At the r2SCAN+SOC level, HfTa3C2 (space group P-3m1) shows a formation energy of -0.74 eV/atom. At the GGA-PBEsol level, a (11-20) film of ScInS2 (about 7 Å thick (on the ordered crystal's own axes), with Te for the outermost S) shows a mean distance to the nearest neighbour of 2.679 Å, a height between the outermost atoms of 6.509 Å and a distance from a replaced site to the nearest atom of the rest of the film of 2.772 Å. According to optB88-vdW, a neutral W vacancy (site 1 of 3) in NbW3S3Se5 (space group Cm) (24-atom cell) (remark: doubtful: the cell, or its vacuum, may be too small for this result) has a density of states within about 0.4 eV of the Fermi level of 0.429 states/eV per atom. At the HSE level, RbCsAu4P2 (space group F222) shows a calculated band gap of 1.76 eV. According to AM05, W_Pu in NaCl-type PuSb (x_W = 25%) has a density of states within about 0.4 eV of the Fermi level of 2.761 states/eV per atom, a spin polarisation near the Fermi level of 80.85 %, a net spin moment of the cell of 16.87 μB and a largest spin moment on one atom of 5.080 μB. According to GGA-PBEsol, a (11-20)-oriented surface of Co3Pt3Ni (space group R3m) (5.3 Å slab) has a mean distance to the nearest neighbour of 2.413 Å, a distance between the film's outermost nuclei of 4.056 Å and a shortest distance between two atoms of 2.266 Å. At the r²SCAN level, Ti3Co2RuSi3 (space group Amm2) shows a mean distance from Ru to its 12 nearest neighbours of 2.671 Å. At the r²SCAN level, InSiO3 (space group P-31m) shows a volume of 13.3 Å³/atom.